r2SCAN predicts that CaSc2O4 in Cmcm has a ΔE_f of -3.69 eV/atom.
PBEsol predicts that Au2CuPd2Sn in R3m, no. 160 has an average volume per atom of 16.9 Å^3/atom.
PET-MAD-S 1.6 (machine-learned potential) predicts that LiNa2BiBr6 in R3, no. 146 has a ΔE_f of -1.51 eV/atom.
r²SCAN+rVV10+SOC predicts that CaLaRu2Sn2 in P4mm, no. 99 has an electronic DOS in a window of about ±0.4 eV centered on the Fermi energy of 0.540 states/eV per atom.